Computed values

## 4H-SiC, C_i-Cl_C, hexagonal C site, spin moment 0 μB in charge state +1 and 1 μB in charge state 0, metastable in charge state +1
r2SCAN meta-GGA results
remark: it has rearranged away from the named sites; such values missed their lab check
lattice relaxation energy in charge state +1, starting from the relaxed structure of charge state 0: 0.47 eV
Huang–Rhys factor for lattice relaxation after the charge-state change 0 → +1, evaluated in charge state +1: 7.4
effective phonon energy ħΩ in charge state +1, along the +1/0 configuration coordinate: 57 meV
lattice relaxation energy in charge state 0, starting from the relaxed structure of charge state +1: 0.47 eV
Huang–Rhys factor for lattice relaxation after the charge-state change +1 → 0, evaluated in charge state 0: 7.1
effective phonon energy ħΩ in charge state 0, along the +1/0 configuration coordinate: 59 meV

## anatase (TiO2), Ni_Ti center, N↑ − N↓ equivalent to 2 μB at q = +2 and 1 μB at q = +1
r2SCAN meta-GGA results
remark: the same atoms are lower as another defect; one charge would lose its carrier to a band; from an extrapolated curve; such values missed their lab check
lattice relaxation energy in charge state +2, starting from the relaxed structure of charge state +1: 0.69 eV
Huang–Rhys factor for lattice relaxation after the charge-state change +1 → +2, evaluated in charge state +2: 16

## zinc-blende GaP, Ni_Ga center, N↑ − N↓ equivalent to 3 μB at q = 0 and 2 μB at q = -1
r2SCAN meta-GGA results
remark: such values missed their lab check
lattice relaxation energy in charge state 0, starting from the relaxed structure of charge state -1: 0.14 eV
Huang–Rhys factor for lattice relaxation after the charge-state change -1 → 0, evaluated in charge state 0: 7.2
effective phonon energy ħΩ in charge state 0, along the 0/-1 configuration coordinate: 18 meV
lattice relaxation energy in charge state -1, starting from the relaxed structure of charge state 0: 0.15 eV
Huang–Rhys factor for lattice relaxation after the charge-state change 0 → -1, evaluated in charge state -1: 7.4
effective phonon energy ħΩ in charge state -1, along the 0/-1 configuration coordinate: 19 meV

## hexagonal La2O3, Cr_La center, N↑ − N↓ equivalent to 2 μB at q = +1 and 3 μB at q = 0
HSE06 hybrid DFT results
remark: such values missed their lab check
lattice relaxation energy in charge state +1, starting from the relaxed structure of charge state 0: 1.63 eV
Huang–Rhys factor for lattice relaxation after the charge-state change 0 → +1, evaluated in charge state +1: 40
effective phonon energy ħΩ in charge state +1, along the +1/0 configuration coordinate: 38 meV
lattice relaxation energy in charge state 0, starting from the relaxed structure of charge state +1: 1.66 eV
Huang–Rhys factor for lattice relaxation after the charge-state change +1 → 0, evaluated in charge state 0: 45
effective phonon energy ħΩ in charge state 0, along the +1/0 configuration coordinate: 34 meV

## wurtzite AlN in P63mc, Si on Al's site next to a vacancy of Al, net spin 3 μB at charge +1 and 2 μB at charge 0
HISS results
remark: the spin is unsure; such values missed their lab check
lattice relaxation energy in charge state +1, starting from the relaxed structure of charge state 0: 0.84 eV
Huang–Rhys factor for lattice relaxation after the charge-state change 0 → +1, evaluated in charge state +1: 11
effective phonon energy ħΩ in charge state +1, along the +1/0 configuration coordinate: 67 meV
lattice relaxation energy in charge state 0, starting from the relaxed structure of charge state +1: 0.79 eV
Huang–Rhys factor for lattice relaxation after the charge-state change +1 → 0, evaluated in charge state 0: 10
effective phonon energy ħΩ in charge state 0, along the +1/0 configuration coordinate: 70 meV

## alpha-quartz SiO2 in P3221, vacancy of Si next to interstitial H, net spin 1 μB at charge -2 and 0 μB at charge -3, in a metastable form at charge -2
DD-r2SCAN results
remark: one charge is never the lowest (negative U); an unsure charge correction; such values missed their lab check
lattice relaxation energy in charge state -2, starting from the relaxed structure of charge state -3: 1.44 eV
Huang–Rhys factor for lattice relaxation after the charge-state change -3 → -2, evaluated in charge state -2: 32
effective phonon energy ħΩ in charge state -2, along the -2/-3 configuration coordinate: 38 meV
lattice relaxation energy in charge state -3, starting from the relaxed structure of charge state -2: 1.47 eV
Huang–Rhys factor for lattice relaxation after the charge-state change -2 → -3, evaluated in charge state -3: 30
effective phonon energy ħΩ in charge state -3, along the -2/-3 configuration coordinate: 41 meV

## zinc-blende GaSb in F-43m, #216, Fe_i center
r2SCAN+rVV10 with HSE06 band edges results
remark: an unsure finite-size correction; a lower state may be missing; unreliable, as a larger cell changes the relaxation energy greatly
Franck-Condon shift dFC for capture of a hole by a center of charge 0: 0.14 eV
mean phonon energy ħω for hole capture at q = 0: 18 meV

## wurtzite ZnO in P63mc, As on O's site, net spin 1 μB at charge 0 and 0 μB at charge -1
HSE06 hybrid DFT results
remark: such values missed their lab check
lattice relaxation energy in charge state 0, starting from the relaxed structure of charge state -1: 0.62 eV
Huang–Rhys factor for lattice relaxation after the charge-state change -1 → 0, evaluated in charge state 0: 21
effective phonon energy ħΩ in charge state 0, along the 0/-1 configuration coordinate: 23 meV
lattice relaxation energy in charge state -1, starting from the relaxed structure of charge state 0: 0.63 eV
Huang–Rhys factor for lattice relaxation after the charge-state change 0 → -1, evaluated in charge state -1: 21
effective phonon energy ħΩ in charge state -1, along the 0/-1 configuration coordinate: 23 meV

## sapphire (Al2O3), Pt_i center, N↑ − N↓ equivalent to 0 μB at q = +4 and 1 μB at q = +3
HSE06 hybrid DFT results
remark: the same atoms are lower as another defect; an unsure charge correction; such values missed their lab check
lattice relaxation energy in charge state +4, starting from the relaxed structure of charge state +3: 1.73 eV
Huang–Rhys factor for lattice relaxation after the charge-state change +3 → +4, evaluated in charge state +4: 22
effective phonon energy ħΩ in charge state +4, along the +4/+3 configuration coordinate: 71 meV
lattice relaxation energy in charge state +3, starting from the relaxed structure of charge state +4: 1.81 eV
Huang–Rhys factor for lattice relaxation after the charge-state change +4 → +3, evaluated in charge state +3: 25
effective phonon energy ħΩ in charge state +3, along the +4/+3 configuration coordinate: 65 meV

## zinc-blende GaAs in F-43m, #216, W_Ga center, N↑ − N↓ equivalent to 2 μB at q = +1 and 1 μB at q = 0
HSE06 hybrid DFT results
remark: the spin is unsure; such values missed their lab check
lattice relaxation energy in charge state +1, starting from the relaxed structure of charge state 0: 0.07 eV
Huang–Rhys factor for lattice relaxation after the charge-state change 0 → +1, evaluated in charge state +1: 3.2
effective phonon energy ħΩ in charge state +1, along the +1/0 configuration coordinate: 20 meV
lattice relaxation energy in charge state 0, starting from the relaxed structure of charge state +1: 0.07 eV
Huang–Rhys factor for lattice relaxation after the charge-state change +1 → 0, evaluated in charge state 0: 3.2
effective phonon energy ħΩ in charge state 0, along the +1/0 configuration coordinate: 20 meV

## ordered Hf0.5Zr0.5O2 in Pc, #7, H_i-Mg_Hf, N↑ − N↓ equivalent to 1 μB at q = -2 and 0 μB at q = -3
HISS results
remark: one charge is never the lowest (negative U); the pair isn't bound at some charges; such values missed their lab check
lattice relaxation energy in charge state -2, starting from the relaxed structure of charge state -3: 2.59 eV

## HfSiO4 in I4_1/amd, #141, Ni_Hf center, N↑ − N↓ equivalent to 2 μB at q = -2 and 1 μB at q = -3
r2SCAN meta-GGA results
remark: such values missed their lab check
lattice relaxation energy in charge state -2, starting from the relaxed structure of charge state -3: 0.92 eV
Huang–Rhys factor for lattice relaxation after the charge-state change -3 → -2, evaluated in charge state -2: 21
effective phonon energy ħΩ in charge state -2, along the -2/-3 configuration coordinate: 35 meV
effective phonon energy ħΩ in charge state -3, along the -2/-3 configuration coordinate: 22 meV

## diamond cubic Si in Fd-3m, Bi on Si's site next to Pt on Si's site, net spin 1 μB at charge 0 and 0 μB at charge -1, in a metastable form at charge -1
r2SCAN meta-GGA results
remark: the spin is unsure; such values missed their lab check
lattice relaxation energy in charge state 0, starting from the relaxed structure of charge state -1: 0.06 eV
Huang–Rhys factor for lattice relaxation after the charge-state change -1 → 0, evaluated in charge state 0: 4.2
effective phonon energy ħΩ in charge state 0, along the 0/-1 configuration coordinate: 15 meV
lattice relaxation energy in charge state -1, starting from the relaxed structure of charge state 0: 0.06 eV
Huang–Rhys factor for lattice relaxation after the charge-state change 0 → -1, evaluated in charge state -1: 4.1
effective phonon energy ħΩ in charge state -1, along the 0/-1 configuration coordinate: 15 meV

## m-HfO2, Vac_O-Si_Hf, 3-fold Hf-coordinated O site, mean distance 2.08 Å, total magnetic moment 0 μB for q = 0 and 1 μB for q = -1
r2SCAN meta-GGA results
remark: such values missed their lab check
lattice relaxation energy in charge state 0, starting from the relaxed structure of charge state -1: 1.08 eV

## tetragonal rutile SnO2, N_O center, N↑ − N↓ equivalent to 1 μB at q = +4 and 2 μB at q = +3, higher-lying local minimum at q = +3
HISS results
remark: it has rearranged away from the named sites; the same atoms are lower as another defect; one charge is never the lowest (negative U); such values missed their lab check
lattice relaxation energy in charge state +4, starting from the relaxed structure of charge state +3: 1.20 eV
Huang–Rhys factor for lattice relaxation after the charge-state change +3 → +4, evaluated in charge state +4: 40
effective phonon energy ħΩ in charge state +4, along the +4/+3 configuration coordinate: 25 meV
effective phonon energy ħΩ in charge state +3, along the +4/+3 configuration coordinate: 24 meV
spectral width of the emission at T = 0 K (h⁺ capture, initial q = +3): 0.52 eV

## sphalerite (ZnS), H_i center, N↑ − N↓ equivalent to 1 μB at q = 0 and 0 μB at q = -1
HSE06 hybrid DFT results
remark: one charge is never the lowest (negative U); such values missed their lab check
lattice relaxation energy in charge state 0, starting from the relaxed structure of charge state -1: 0.90 eV
Huang–Rhys factor for lattice relaxation after the charge-state change -1 → 0, evaluated in charge state 0: 54
effective phonon energy ħΩ in charge state 0, along the 0/-1 configuration coordinate: 16 meV
lattice relaxation energy in charge state -1, starting from the relaxed structure of charge state 0: 0.96 eV
Huang–Rhys factor for lattice relaxation after the charge-state change 0 → -1, evaluated in charge state -1: 48
effective phonon energy ħΩ in charge state -1, along the 0/-1 configuration coordinate: 19 meV